Simulation summary

- amorphous Ni₄₄Au₃₁B₁₈P₇: r2SCAN (remark: a learned potential made the glass; this method failed its lab check) total thermal conductivity at 300 K 5.69 W/(m·K), electronic thermal conductivity at 300 K 5.26 W/(m·K), lattice thermal conductivity κL at 300 K 0.43 W/(m·K)
- amorphous Zr80B20: r2SCAN (remark: a learned potential made the glass; this method failed its lab check) total thermal conductivity at 300 K 4.92 W/(m·K), electronic thermal conductivity at 300 K 4.34 W/(m·K), lattice thermal conductivity κL at 300 K 0.58 W/(m·K)
- amorphous Ni₅₀W₂₈B₂₂: r2SCAN (remark: a learned potential made the glass; this method failed its lab check) total thermal conductivity at 300 K 5.21 W/(m·K), electronic thermal conductivity at 300 K 4.62 W/(m·K), lattice thermal conductivity κL at 300 K 0.60 W/(m·K)
- amorphous Ca₀.₇La₀.₃: r2SCAN (remark: a learned potential made the glass; some cells are partly ordered; this method failed its lab check) total thermal conductivity at 300 K 4.73 W/(m·K), electronic thermal conductivity at 300 K 4.46 W/(m·K), lattice thermal conductivity κL at 300 K 0.27 W/(m·K)
- amorphous W₇₆Zn₂₄: r2SCAN (remark: a learned potential made the glass; some cells are partly ordered; this method failed its lab check) total thermal conductivity at 300 K 4.91 W/(m·K), electronic thermal conductivity at 300 K 4.33 W/(m·K), lattice thermal conductivity κL at 300 K 0.58 W/(m·K)
- amorphous Ni67Si33: r2SCAN (remark: a learned potential made the glass; this method failed its lab check) total thermal conductivity at 300 K 6.19 W/(m·K), electronic thermal conductivity at 300 K 5.38 W/(m·K), lattice thermal conductivity κL at 300 K 0.81 W/(m·K)
- amorphous B32Ti30Ta23W15: r2SCAN (remark: a learned potential made the glass; this method failed its lab check) total thermal conductivity at 300 K 4.26 W/(m·K), electronic thermal conductivity at 300 K 3.82 W/(m·K), lattice thermal conductivity κL at 300 K 0.44 W/(m·K)